4H-SiC in P63mc, C on Si's site next to Si on C's site, 4H polytype, charge +1, spin 1/2, on the hexagonal site of C and the quasi-cubic site of Si, about Cs symmetry, nucleus: Si with 1 C at 1.84 Å and 3 Si at 2.21 to 2.27 Å, part of the defect and with the most spin
functional: r2SCAN on HSE06 geometries
net spin on the atom (in its Voronoi cell): 0.252 electrons

BN in F-43m, Be on B's site next to interstitial H, charge -1, spin 1/2, about C3v symmetry, nucleus: N with 4 B at 1.55 to 1.57 Å, 3.19 Å from the atom with the most spin, mean of 3 alike
functional: PBEsol on HSE06 geometries
remark: this charge is never the stable one
isotropic ¹⁴N hyperfine coupling a: 8.61 MHz
axial ¹⁴N hyperfine coupling b (A∥ = a + 2b): 0.41 MHz
quadrupole coupling eQVzz/h of ¹⁴N: -0.27 MHz
net spin on the atom (in its Voronoi cell): 0.008 electrons

amorphous Al2O3 with 7.2 OH per nm², N atom (bonded to 2 C and Hf, and to Al of the surface) of intact adsorbed Hf(NEtMe)4, coverage 0.45 per nm²
functional: r2SCAN ΔSCF on r2SCAN+rVV10 geometries
remark: not checked against measurements; one small patch, and a learned potential made the glass; the surface is metastable, as it has a lower form; at best metastable, as a reacted form is lower
core-level N 1s binding-energy shift (relative to N bonded to 2 C and Hf in gaseous Hf(NEtMe)4): 0.53 eV
initial-state part of the N 1s shift (relative to N bonded to 2 C and Hf in gaseous Hf(NEtMe)4): 1.06 eV
final-state (screening) part of the N 1s shift (relative to N bonded to 2 C and Hf in gaseous Hf(NEtMe)4): -0.53 eV

gas-phase dissociative electron attachment e⁻ + NbF5(PMe3) → NbF5⁻ + PMe3
functional: PBE0-D3(BJ)//ωB97X-D3(BJ)
remark: not checked against measurements
thermochemical threshold energy at 0 K: -0.62 eV

initially bare Si(100), with buckled dimers (p(2×2)), after adding 10.2 Cl per nm², one impact of a neutral 50 eV Ar atom, incident along the normal, aimed at a point 0.1 Å from the highest atom, which is Cl, on a line that passes 0.10 Å from Cl 1.0 Å above the top and 1.68 Å from Si at the top, slab at 0 K
functional: r²SCAN
remark: not checked against measurements; not converged with the k-mesh; a longer run might end differently; one trajectory, not a mean
lasting energy change (of the relaxed slab and whatever left it, at rest, over the untouched slab and the free projectile): 7.22 eV

p(2×2) asymmetric-dimer reconstruction of clean Ge(100), C atom (bonded to N and 2 C; one of 2 alike) of intact adsorbed benzotriazole, coverage 0.78 × 10¹⁴ cm⁻²
functional: PBEsol ΔSCF on r2SCAN+rVV10 geometries
remark: not checked against measurements; less sure, as electrons probably drifted into a level that the hole pulls down
core-level C 1s binding-energy shift (relative to C bonded to N and 2 C in gaseous benzotriazole, a mean over 2 such atoms): -0.27 eV

monoclinic ZrO₂, hafnium-fluorine pair (Hf_Zr–F_O), charge 0, spin 1/2, on the O site with 3 Zr at a mean 2.09 Å, about C1 symmetry, nucleus: Zr with 7 O at 2.07 to 2.26 Å, 3.39 Å from the atom with the most spin
functional: HSE06
remark: not checked against measurements
quadrupole coupling eQVzz/h of ⁹¹Zr: -27.0 MHz
field-gradient asymmetry η: 0.76

Ge-Ge bond cleavage in Ge(GeH₃)(OH)₂-GeH₃ (a cluster model of germanium) by HF₂⁻ in aqueous solution, 3 additional explicit H₂O, etchant at 1 mol L⁻¹, associative reaction path
functional: LC-ωPBE-D3(BJ)/SMD//B3LYP-D4
remark: this method missed its lab check; ωB97M-V's barriers for Ge and SiGe are far above those from measured etch rates
Gibbs energy barrier at 25 °C (largest rise from the reactants or any minimum reached first): 133.1 kJ/mol
log10 of the Eyring rate per bond in s⁻¹ (25 °C, 1 mol/L of etchant): -10.5